MnReGa2Si2 (Imma); HISS; formation energy referenced to the P4/nmm phases of ReGaSi and MnGaSi: 4.104 meV/atom